- LaAu2In2 (I4/mmm), (100) surface, slab thickness = 6.5 Å: vdW-DF2 (remark: doubtful: it includes the strain energy of another functional's geometry) surface energy 0.7 J/m2
- RuGa2 (Fddd), (001) surface, slab thickness = 13.0 Å: PBEsol surface energy 1.9 J/m2